At the r2SCAN level, an O atom (bonded to 3 Zn at 1.85 to 1.95 Å) in a-Ga-Zn-O (cation ratio Ga:Zn = 1:5) (pristine, quenched model 1) (remark: such values missed their lab check; a learned potential made the glass) shows a quadrupole coupling C_Q of ¹⁷O of 4.70 MHz and a field-gradient asymmetry η of 0.15.

At the harmonic transition-state theory on optB88-vdW//rev-vdW-DF2 level, the reaction Rh(acac)3* → Rh(acac)2* + acac* on Rh(111) precovered with 3.8 NH per nm² (1.57 nm² cell, acac: acetylacetonate) (remark: the same calculation in rev-vdW-DF2 missed its lab check on clean surfaces' barriers; only an estimate, as no saddle converged; may be too fast, as any rise to the separated fragments isn't counted) shows a log10 of the forward rate constant in s⁻¹ (200 °C) of 0.3, a log10 of the forward rate constant in s⁻¹ (300 °C) of 2.6 and a log10 of the forward rate constant in s⁻¹ (400 °C) of 4.2.

At the r²SCAN+rVV10 level, the band of the Si-H stretch of SiH bonded to three Si (2 modes per cell) at the reacting site before the step BH3(g) + H* → BH2* + H2(g) (at a surface Si atom) on H-covered Si(001)-2×1 (2.4 nm² cell) shows a harmonic wavenumber of the band's lowest mode of 2151 cm-1, a harmonic wavenumber of the band's highest mode of 2157 cm-1, a harmonic wavenumber (as seen by a field normal to the surface) of 2157 cm-1 and a harmonic wavenumber (as seen by a field parallel to the surface) of 2151 cm-1.

According to rev-vdW-DF2, solid Zr(C7H14NO)4 (C7H14NO has SMILES CC(C)N=C([O-])C(C)C) (molecular solid crystallizing in P-1, primitive cell containing 4 formula units) has a density of 1.255 g/cm³.

According to PBEsol + Landauer transport, the C54 TiSi₂ (131) twin boundary with interstitial oxygen (solute density 1.37 per nm², axis labels chosen so that a < b < c) (remark: the same calculation in r2SCAN missed its lab check on pure metals' clean boundaries; may not be converged) has a specific resistance added to the clean boundary's of -0.13 fΩ m², a specific resistance of 1.79 fΩ m², a mean electron reflection probability of 52.7 % and a Landauer conductance per area of 0.2947 ×10¹⁵ S/m².

According to r2SCAN, an O atom (bonded to 3 In and 1 Ga at 1.86 to 2.45 Å) in a-InGaZnO₄ (cooling rate 270 K/ps) (pristine, quenched model 1) (remark: such values missed their lab check; a learned potential made the glass) has a quadrupole coupling C_Q of ¹⁷O of 3.20 MHz and a field-gradient asymmetry η of 0.52.

At the RPBE//rev-vdW-DF2 level, an adlayer of NH2 on Al-terminated Al3Ta(110) (1.4 nm² cell) (remark: not checked against measurements; the surface itself rearranges; at best metastable in rev-vdW-DF2; may be far too high, as forms that rebuild the surface were set aside) shows a mean formation energy per adsorbate (15.8 per nm², against NH3(g) and H2(g)) of 0.28 eV.

At the r²SCAN on r²SCAN+rVV10 geometries level, a C atom (in a molecule with no bond to the surface; bonded to O and Co; one of 6 alike) of intact adsorbed dicobalt hexacarbonyl tert-butylacetylene on amorphous SiO₂ with a surface Si-CH₃ density of 4.1 nm⁻² (surface concentration Γ = 0.69 nm⁻²) (remark: one small patch, and a learned potential made the glass; less sure, as electrons probably drifted into a level that the hole pulls down) shows a Bader charge of C (with the core hole, counting its charge) of 0.43 e and an adsorbate's gain of Bader electrons with the core hole (which overstates the charge transfer) of 0.04.

According to r²SCAN+rVV10, a Pca2_1 HfO₂ (001) slab in vacuum (6 cation layers) (polar direction c, 26 Å² surface cell with 1 H⁺ attached to the negative face and 1 Cl⁻ to the positive face) (remark: not checked against measurements) has a surface energy (mean of both faces, relative to the crystal and free HCl at 0 K) of 1.46 J/m2, an energy relative to the bulk monoclinic (P21/c) phase and free HCl at 0 K of 441.4 meV per cation and an energy of the crystal that it was cut from relative to the bulk monoclinic (P21/c) phase of 44.8 meV per cation.

At the scalar-relativistic r²SCAN level, an isolated neutral Rb–Nb atom pair (most stable electronic state found, plus sign indicates excess positive charge on the Nb side) shows a dipole moment (2.2 Å apart) of -5.70 D, a dipole moment (2.4 Å apart) of -5.73 D, a dipole moment (2.6 Å apart) of -5.88 D and a dipole moment (2.8 Å apart) of -6.14 D.

At the DD-RSH-CAM level, Hf on Al's site in zinc-blende AlAs (F-43m) (remark: spin-orbit coupling matters here, and is left out; less sure for a partly filled d or f shell; this method missed its lab check) shows a transition level above valence band (+1/0) of 1.85 eV and a transition level below conduction band (+1/0) of 0.38 eV.

According to r2SCAN, an isolated [10-10] wire in vacuum, 1.23 nm in diameter, of TaN (tantalum mononitride) (P-6m2) (modeled as a periodic Ta₂₈N₂₈ cell of 56 atoms) (remark: magnetic here, unlike the bulk, perhaps spuriously; another spin state competes) has a largest atomic magnetic moment of 0.31 μB, a lowest atomic magnetic moment (negative if opposed to the largest) of -0.20 μB and a net sum of the atomic magnetic moments (per 56-atom cell) of 1.87 μB.